First-principles data

RPBE//rev-vdW-DF2 run on reaction Al(dmap)I2* → AlI2* + dmap* on Al/Ni-terminated NiAl(110), dmap: 1-dimethylamino-2-propoxide (remark: this method puts whole depositions too far uphill; a bond is so stretched that an adsorbate may be little more than its pieces) finished: reaction energy (each species adsorbed separately) = 0.26 eV
ωB97M-V/SMD//B3LYP-D4 run on the second intermediate in the aqueous cleavage of the Ge-O bond of GeF3-OSiH3 (a cluster model of SiGe's oxide) by H2O2 (keeping its O-O bond), 3 further explicit waters, etchant at 1 mol/L, associative path; at this point: adduct finished: Ge-O Wiberg bond order (bond to the leaving group) = 0.62, intrinsic atomic orbital charge on the central Ge = 1.81 e, intrinsic atomic orbital charge on the leaving O = -0.98 e